DFT results

Crystal	Symmetry	Case	Theory	Remark	Peak emission energy E_em for electron capture at charge 0 (if radiative) [eV]
ordered Ga₀.₇₅Al₀.₂₅P	P4̄3m	Ba_{Ga}, an ordered alloy	r2SCAN with HSE06 band edges	such peaks were too low in GaN; this method missed its lab check on levels	0.92